With PBEsol, we obtain for a P-for-Ge substitution (site 6 of 6) in SnSi$_{2}$Ge$_{3}$ in No. 8 (P doping level: 16.7%) a computed energy separation between the highest filled and lowest empty states of 0.000 eV. Calculations on As substituting for S (site 2 of 6) in CdHgS2 in Pmm2 (16.7% As) with PBEsol yield a computed energy separation between the highest filled and lowest empty states of 0.000 eV. With LDA, we obtain for a P-for-Se substitution in MoSeTe in No. 186 (1 in every 8 substituted) a computed energy separation between the highest filled and lowest empty states of 0.000 eV. With LDA, we obtain for a neutral Te self-interstitial in ordered W$_{0.5}$Mo$_{0.5}$Te$_{2}$ in No. 187 (24 atoms per supercell) a computed energy separation between the highest filled and lowest empty states of 0.000 eV. With GFN1-xTB (tight binding), we obtain for a neutral Ge vacancy (site 1 of 2) in 4H-Ge in P63/mmc (72-atom cell) a computed energy separation between the highest filled and lowest empty states of 0.000 eV. Calculations on a Bi-for-Ge substitution in β-Ge$_{3}$N$_{4}$ in No. 176 (1 in every 12 substituted) with PBE0 yield a computed energy separation between the highest filled and lowest empty states of 0.000 eV. With PBEsol, we obtain for a neutral Ge vacancy in wurtzite SiGe in P63mc (36-atom cell) a computed energy separation between the highest filled and lowest empty states of 0.000 eV. With PBE, we obtain for an As-for-Sn substitution in ordered Sn$_{0.25}$Si$_{0.75}$ in No. 115 (1 in every 8 substituted) a computed energy separation between the highest filled and lowest empty states of 0.000 eV. Calculations on a neutral Te-on-Se antisite defect in a sheet of HfSeTe (36 atoms per supercell) with RPBE yield a computed energy separation between the highest filled and lowest empty states of 0.000 eV. With PBE, we obtain for the neutral Al vacancy in In$_{2}$AlSb$_{3}$ in No. 156 (24 atoms per supercell) a computed energy separation between the highest filled and lowest empty states of 0.000 eV. Calculations on the neutral O vacancy (site 6 of 8) in Hf$_{2}$TiVO$_{8}$ in No. 6 (24 atoms per supercell) with PBEsol0 yield a computed energy separation between the highest filled and lowest empty states of 2.044 eV, a total magnetization of the cell of 2 μ_B and a largest local magnetic moment (spin contribution) of 0.737 μ_B. Calculations on kesterite-type Cu$_{2}$ZnGeSe$_{4}$ with LDA (remark: doubtful: the k-points may have missed a band edge, or a crossing of bands) yield a computed energy separation between the highest filled and lowest empty states of 0.032 eV. With PBE, we obtain for Ge$_{3}$As$_{4}$ in No. 215 a computed energy separation between the highest filled and lowest empty states of 0.172 eV. Calculations on the neutral Te vacancy (site 4 of 4) in ordered GeS$_{0.2}$Te$_{0.8}$ in No. 8 (30 atoms per supercell) with HSE06@PBE yield a computed energy separation between the highest filled and lowest empty states of 0.352 eV. Calculations on a B-for-Si substitution in ordered Sn$_{0.625}$Si$_{0.375}$ in No. 215 (1 in every 12 substituted) with PBE yield a computed energy separation between the highest filled and lowest empty states of 0.000 eV. With mBJ, we obtain for a neutral B self-interstitial in wurtzite BN (48 atoms per supercell) a computed energy separation between the highest filled and lowest empty states of 2.023 eV.